Computed values

At the MACE-MPA-0 (machine-learned potential) level, RhCo2Al3 (space group P4/mmm) shows a formation energy of -0.76 eV/atom.
At the DFT (PBEsol) level, Nb3Rh (space group Fm-3m) shows a formation energy of -0.22 eV/atom.
According to DFT (PBEsol), Sc4Sb3Te (space group Cmmm) has a formation energy of -1.05 eV/atom.
According to mBEEF, HgZn2S3 (space group R3m) (remark: doubtful: it includes the strain energy of another functional's geometry) has a formation energy of -0.61 eV/atom.
According to hybrid DFT (HSE06), Sc5Ni4Zn (space group P4/mmm) (remark: doubtful: it includes the strain energy of another functional's geometry) has a formation energy of -0.48 eV/atom.
At the DFT (r2SCAN) level, Au9Cu2Ag (space group Cmmm) shows a formation energy of -0.02 eV/atom.
According to MACE-MPA-0 (machine-learned potential), La3FeAu (space group C2/m) has a formation energy of -0.29 eV/atom.
At the PET-OMat-S (machine-learned potential) level, ZrV3Ni8Ga4 (space group Pm-3m) shows a formation energy of -0.34 eV/atom.
According to GAM, BaIrSbO6 (space group P312) (remark: doubtful: it includes the strain energy of another functional's geometry) has a formation energy of -1.36 eV/atom.
At the DFT (r2SCAN) level, Y3GaSi3 (space group Imm2) shows a formation energy of -0.83 eV/atom.
At the hybrid DFT (HSE06) level, ordered Ta0.75Nb0.25AsSe (space group C2) shows a formation energy of -0.67 eV/atom.
According to DFT (r2SCAN), TaMnRh6 (space group P4/mmm) has a formation energy of -0.43 eV/atom.
At the hybrid DFT (HSE06) level, BaMoO4 (space group P21/m) shows a formation energy of -2.53 eV/atom. In experiments on BaMoO4 (I41/a), the formation enthalpy is -1548 kJ/mol.
According to DFT (PBEsol), La2Pd2Cu (space group Immm) has a formation energy of -0.58 eV/atom.
At the HSE06+D3(BJ) level, ordered PtSe1.5S0.5 (space group P-3m1) (remark: doubtful: it includes the strain energy of another functional's geometry) shows a formation energy of -0.46 eV/atom.
According to DFT (r2SCAN), CoPt2Ni (space group I4/mmm) has a formation energy of -0.14 eV/atom.
According to WC, Mg4Ga2BiSbN8 (space group Pm) (remark: doubtful: it includes the strain energy of another functional's geometry) has a formation energy of -0.33 eV/atom.
At the SCAN level, Co3Se4 (space group C2/m) (remark: doubtful: it includes the strain energy of another functional's geometry) shows a formation energy of -0.35 eV/atom. Experimentally, Co0.75Se (alloy, γ) has a formation enthalpy of -54.5 kJ/mol (298.15 K, recalculated from 700 K with estimated heat capacity, electrochemical cell EMF).
At the hybrid DFT (HSE06) level, AuGa5Te8 (space group P-42m) shows a formation energy of -0.39 eV/atom.
At the rev-vdW-DF2 level, Sc3In2AlN6 (space group Amm2) (remark: doubtful: it includes the strain energy of another functional's geometry) shows a formation energy of -1.14 eV/atom.
At the WC level, Mo10B4AsP (space group I422) (remark: doubtful: it includes the strain energy of another functional's geometry) shows a formation energy of -0.40 eV/atom.
According to DFT (PBEsol), Cs3Rb2CuBi2 (space group R-3m) has a formation energy of -0.31 eV/atom.
According to hybrid DFT (HSE06), Ti2Ta2Zn (space group Fmmm) (remark: doubtful: it includes the strain energy of another functional's geometry) has a formation energy of -0.01 eV/atom.
At the PET-OMat-S (machine-learned potential) level, AgIn2Sn2 (space group I4mm) shows a formation energy of 0.01 eV/atom.